We ran r²SCAN on Al₄Rh₂LaCa (#38) and found that its mean atoms-in-molecules (AIM) charge on Ca is 1.36 e, its mean atoms-in-molecules (AIM) charge on La is 1.35 e, its mean atoms-in-molecules (AIM) charge on Rh is -3.39 e and its mean atoms-in-molecules (AIM) charge on Al is 1.02 e. When Sc₆MnO₁₂ (#148) is calculated with r2SCAN+U, the mean atoms-in-molecules (AIM) charge on Mn is 2.04 e, the mean atoms-in-molecules (AIM) charge on Sc is 2.11 e and the mean atoms-in-molecules (AIM) charge on O is -1.22 e.